Compound	Symmetry	Case	Theory	Remark	Isotropic hyperfine parameter a for zirconium-91 [MHz]
monoclinic ZrO2	P21/c	Al on Zr's site next to a vacancy of O, charge +2, spin 1/2, on the O site with 3 Zr at a mean 2.09 Å, about C1 symmetry, nucleus: Zr with 7 O at 2.04 to 2.30 Å, 4.35 Å from the atom with the most spin	r2SCAN on HSE06 geometries	the isotropic part is numerically unsure by about 3 MHz; the isotropic part lacks core polarization; in a test radical the isotropic part was over 25% off the all-electron value	-6.39
HZO	Pc, No. 7	Ga_Hf–Ti_Hf complex, polar orthorhombic phase, Hf and Zr in alternate (001) planes, charge 0, spin 1/2, about C1 symmetry, nucleus: Zr with 7 O at 2.03 to 2.29 Å, 3.53 Å from the atom with the most spin	DD-PBE0 on HSE06 geometries	hardly checked against measurements for such a metal; a lower, rearranged state exists; the isotropic part is numerically unsure by about 3 MHz; the isotropic part lacks core polarization	4.71